Calculated properties

[PET-OMat-S (machine-learned potential)] TlKHgTe (F-43m, cubic): energy of formation = -0.50 eV per atom
[AM05] La2TiNbGe2 (P-4m2, tetragonal), (001) plane strained biaxially by +2%: density of states within about 0.2 eV of the Fermi level = 1.058 states/eV per atom, energy relative to the unstrained cell = 5.950 meV/atom, mean in-plane stress, positive in tension = 1.991 GPa